a-SiO₂ surface, OH coverage 4.1 nm⁻², etch step (*O)3Si(OH) + HF(g) + H2O(g) → (*O)3SiF + H2O(g) + H2O(g) (HF replacing OH, with H2O as the proton's relay), one Si at the site coordinated before the step to O at 1.60, 1.63, 1.64 and 1.64 Å, 1.45 nm² simulation cell
functional: r2SCAN+rVV10
remark: one patch of a glass that a learned potential made; one site of one small amorphous model; the surface is metastable, as it has a lower form
Bader charge of the reacting Si atom at the transition state: 3.36 e
Bader charge of the reacting F atom at the transition state: -0.84 e

a-Si₃N₄ slab terminated by NH₂ (4.3 nm⁻²) and NH (4.3 nm⁻²), reaction [C2H2N3]* + HfCp(NMe2)3 → NMe2* + [C2H2N3]Hf(C5H5)(NMe2)2 (HfCp(NMe2)3 = (cyclopentadienyl)tris(dimethylamido)hafnium) at a full inhibitor layer of 1,2,4-triazole (bound by triazole + NH2* → C2H2N3* + NH3; 3.4 per nm²), less one molecule per cell,, cell footprint 1.16 nm²
functional: r2SCAN+rVV10
remark: one patch of a glass that a learned potential made; the slab has a lower form
Bader charge of the reacting Si atom at the transition state: 3.05 e
Bader charge of the reacting Hf atom at the transition state: 2.40 e